Simulation summary

Q: What does PBEsol give for a perfect crystal of fcc Cu (pulled normal to (114) at 0 K with the lateral lattice held and no shear, in its smallest cell, which allows no slip, tension positive)?
A: The normal stress σ at a strain of 0% is 0.1 GPa, the normal stress σ at a strain of 3% is 6.0 GPa, the normal stress σ at a strain of 6% is 10.8 GPa, the normal stress σ at a strain of 9% is 14.7 GPa, the normal stress σ at a strain of 12% is 17.8 GPa and the normal stress σ at a strain of 15% is 20.2 GPa.